With r²SCAN, we obtain for Ag1 Ni1 Pt2(10$\bar{1}$1) surface (No. 166) (Pt termination above Ni) a work function of 5.1 eV.

Calculations on diffusion of interstitial Ag in corundum Al$_2$O$_3$ (charge state +1) with HSE06 yield a migration barrier (within the (0 0 1) plane) of 1.54 eV.

Calculations on vanadium replacing Sn in As4 In2 Mg1 Sn1 (No. 121) (growth conditions most conducive to defect formation) with r2SCAN+rVV10 with HSE06 band edges yield a formation energy with Fermi level in mid gap of 1.68 eV.

With r²SCAN, we obtain for O2 Sr1(201) surface (No. 62) (O termination above Sr) a surface energy of 0.5 J/m2.

With HSE06, we obtain for the (20-1) surface of C10H10Cl4MnN2 (C2/c) (ending in H over CH, from the bulk band edges) an ionization potential of 6.0 eV.

Calculations on Mn1 Rh1 Ru1 Ta1(110) surface (No. 216) (Mn1 Rh1 Ru1 Ta1 termination above Mn1 Rh1 Ru1 Ta1) with r²SCAN yield a moment within spheres of topmost atoms (Mn) of 4.17 μB, a moment within spheres of topmost atoms (Ru) of 0.18 μB and a moment within spheres of topmost atoms (Rh) of 0.24 μB.

Calculations on a Ga–Ti defect pair (Ga$_{Zr}$–Ti$_{Zr}$) in baddeleyite (ZrO$_2$) with HSE06 yield a binding energy (positive if they attract) (Ga_Zr(0) + Ti_Zr(0) → Ga_Zr–Ti_Zr(0)) of 0.18 eV, a binding energy (positive if they attract) (Ga_Zr(-1) + Ti_Zr(0) → Ga_Zr–Ti_Zr(-1)) of 0.14 eV, a binding energy (positive if they attract) (Ga_Zr(-1) + Ti_Zr(-1) → Ga_Zr–Ti_Zr(-2)) of -0.10 eV and a binding energy (positive if they attract) (Ga_Zr(-1) + Ti_Zr(-2) → Ga_Zr–Ti_Zr(-3)) of -0.17 eV.

Calculations on a C–H defect pair (C$_{O}$–H$_{i}$) in bixbyite In$_2$O$_3$ with HSE06 (remark: the host may rearrange around C_O–H_i(+3)) yield a binding energy (positive if they attract) (C_O(+2) + H_i(+1) → C_O–H_i(+3)) of 0.03 eV.

Calculations on Al3 Fe2 Si1(110) surface (No. 227) (Fe$_2$Al$_2$Si termination above Fe and, on the other side, Fe termination above 2 Al) with r²SCAN yield a mean surface energy of 1.70 J/m² and a mean tensile surface stress averaged over directions of 1.6 N/m.

With r²SCAN, we obtain for Au1 Ga1 Zr1 (No. 194) a states at Fermi level with spin-orbit coupling of 0.60 per eV per atom.

With r2SCAN+rVV10 with HSE06 band edges, we obtain for a Se vacancy defect in Ba2 P2 Se6 (No. 14) (4e site (0.33, 0.52, 0.26)) an emission width at 300 K (electron capture at charge +1) of 0.45 eV.

Calculations on S on the Zn site in hexagonal ZnS with r2SCAN with HSE06 band edges yield an emission width at 300 K (hole capture at charge -1) of 0.50 eV.

With r2SCAN with HSE06 band edges, we obtain for S replacing O in Li2 Mg2 N1 O9 P3 (No. 198) (at (0.01, 0.89, 0.21) on the 12b Wyckoff position) (remark: further charges may be stable) a transition level above valence band (+1/0) of 1.64 eV and a transition level below conduction band (+1/0) of 5.82 eV.

With r2SCAN+U, we obtain for a random alloy of V$_{0.65}$Ti$_{0.35}$O$_2$ (No. 62) a mixing energy of -2.2 meV/atom, an interaction parameter of -0.029 eV per shared site, a net spin moment of 0.22 μB/atom, a density of 4.14 g/cm³ and a volume above Vegard's law of 0.0 %.

Calculations on Au2 Cu1 In1 O6 (No. 15) with r2SCAN+rVV10 yield an energy above hull of 44 meV/atom, a cohesive energy of 3.85 eV/atom, a density of 8.75 g/cm³ and a formation energy with spin-orbit coupling of -0.721 eV/atom.

With r2SCAN with HSE06 band edges, we obtain for a H interstitial in Ag2 In2 S5 Zn1 (No. 8) (growth conditions most conducive to defect formation) a formation energy with Fermi level in mid gap of 0.94 eV.